Computed values

formula & space group & system & functional & remark & result \\
\hline
cubic Al$_{4}$Sb$_{3}$As & P-43m, no. 215 & Sr substituting for Al, ordered compound, μ$_{i}$ set to the pure elements & HSE06 & not checked against measurements & formation energy with the Fermi level at midgap 0.69 eV; most stable charge state with the Fermi level at midgap -1 e; charge-state 0 formation energy (E$_{F}$ at the VB maximum) 0.99 eV; charge-state -1 formation energy (E$_{F}$ at the VB maximum) 1.41 eV \\
monoclinic BiSbTe$_{3}$ & P2/m, no. 10 & Ga substituting for Sb, ordered compound, μ$_{i}$ set to the pure elements & rev-vdW-DF2 with HSE06 band edges & an unsure finite-size correction; a lower state may be missing; not checked against measurements & formation energy with the Fermi level at midgap 0.08 eV; most stable charge state with the Fermi level at midgap -2 e \\
tetragonal AlInP$_{2}$ & P-4m2, no. 115 & B substituting for In, using elemental reference phases for the atomic chemical potentials & rev-vdW-DF2 with HSE06 band edges & not checked against measurements & formation energy with the Fermi level at midgap 0.96 eV; most stable charge state with the Fermi level at midgap 0.00 e \\
luzonite AlGa$_{3}$As$_{4}$ & P-43m, no. 215 & Sc substituting for Ga, ordered compound, μ$_{i}$ set to the pure elements & HSE06 & a hybrid suits this metal reservoir poorly; not checked against measurements & formation energy with the Fermi level at midgap -0.66 eV; most stable charge state with the Fermi level at midgap 0.00 e; charge-state 0 formation energy (E$_{F}$ at the VB maximum) -0.66 eV \\
triclinic Ge$_{4}$Se$_{3}$S & P-1, no. 2 & Gd substituting for Ge, ordered alloy phase, 2i site with 1 S and 2 Se in the first coordination shell, ⟨d⟩ = 2.53 Å, atoms exchanged with pure-element reservoirs & HSE06 & the guest's 4f shell is frozen; not checked against measurements & formation energy with the Fermi level at midgap -3.83 eV; most stable charge state with the Fermi level at midgap 1 e; charge-state +1 formation energy (E$_{F}$ at the VB maximum) -4.57 eV \\
cubic AlIn$_{3}$As$_{4}$ & P-43m, no. 215 & Pd substituting for In, ordered compound, μ$_{i}$ set to the pure elements & r²SCAN+rVV10 with HSE06 band edges + a polaron self-interaction correction & not checked against measurements & formation energy with the Fermi level at midgap 1.93 eV; most stable charge state with the Fermi level at midgap 0.00 e \\
bixbyite lanthanum oxide & - & interstitial Ar, using elemental reference phases for the atomic chemical potentials & rev-vdW-DF2 with HSE06 band edges & a lower state may be missing; not checked against measurements & formation energy with the Fermi level at midgap 2.60 eV; most stable charge state with the Fermi level at midgap 0.00 e \\
ferroelectric lithium tantalate & - & Bi substituting for Li, using elemental reference phases for the atomic chemical potentials & r²SCAN with HSE06 band edges & not checked against measurements & formation energy with the Fermi level at midgap 3.02 eV; most stable charge state with the Fermi level at midgap 2 e \\
cubic Zn$_{3}$MgSe$_{4}$ & P-43m, no. 215 & Hf substituting for Mg, ordered compound, μ$_{i}$ set to the pure elements & rev-vdW-DF2 with HSE06 band edges & not checked against measurements & formation energy with the Fermi level at midgap 1.10 eV; most stable charge state with the Fermi level at midgap 2 e \\
cubic Zn$_{4}$SeS$_{3}$ & P-43m, no. 215 & interstitial As, ordered compound, μ$_{i}$ set to the pure elements & rev-vdW-DF2 with HSE06 band edges & a lower state may be missing; not checked against measurements & formation energy with the Fermi level at midgap 3.71 eV; most stable charge state with the Fermi level at midgap 0.00 e \\
HZO (HfZrO$_{4}$) & P-1, no. 2 & interstitial K, ordered compound, μ$_{i}$ set to the pure elements & r²SCAN with HSE06 band edges & a lower state may be missing; not checked against measurements & formation energy with the Fermi level at midgap 4.01 eV; most stable charge state with the Fermi level at midgap 1 e \\
cubic BAs & F-43m & interstitial K, with the pure elements as reservoirs & HSE06 & a lower state may be missing; not checked against measurements & formation energy with the Fermi level at midgap 9.38 eV; most stable charge state with the Fermi level at midgap 1 e; charge-state +1 formation energy (E$_{F}$ at the VB maximum) 8.47 eV \\
rhombohedral bismuth selenide & - & Al substituting for Bi, using elemental reference phases for the atomic chemical potentials & HSE06 & not checked against measurements & formation energy with the Fermi level at midgap -1.06 eV; most stable charge state with the Fermi level at midgap 0.00 e; charge-state 0 formation energy (E$_{F}$ at the VB maximum) -1.06 eV \\
cubic CdMg$_{3}$Te$_{4}$ & P-43m, no. 215 & Fe substituting for Cd, ordered compound, μ$_{i}$ set to the pure elements & rev-vdW-DF2 with HSE06 band edges & not checked against measurements & formation energy with the Fermi level at midgap 1.66 eV; most stable charge state with the Fermi level at midgap 0.00 e \\
alpha-bismuth telluride & - & Be substituting for Bi, using elemental reference phases for the atomic chemical potentials & HSE06 & not checked against measurements & formation energy with the Fermi level at midgap 0.50 eV; most stable charge state with the Fermi level at midgap -1 e; charge-state -1 formation energy (E$_{F}$ at the VB maximum) 0.93 eV \\
monoclinic arsenic triselenide & P2$_{1}$/c, no. 14 & Ca substituting for As, 3-fold Se-coordinated 4e site, d$_{avg}$ = 2.42 Å, each μ fixed at its elemental-phase value & r²SCAN+rVV10 with HSE06 band edges & not checked against measurements & formation energy with the Fermi level at midgap -3.05 eV; most stable charge state with the Fermi level at midgap -1 e \\